Computed values

According to rev-vdW-DF2//r²SCAN+rVV10, the reaction HfCl4 → HfCl3* + Cl* at a full inhibitor layer of pivalic acid (bound by tBuCOOH + OH* → C5H9O2* + H2O; 3.3 per nm²), less one molecule per cell, on amorphous HfO$_{2}$ surface with an OH density of 6.7 nm⁻² (1.19 nm² cell) (remark: not checked against measurements; in the adsorbed product the ligand only bridges to the surface; one patch of a glass that a learned potential made) has a reaction energy (from the separated reactants to the adsorbed products) of -1.61 eV.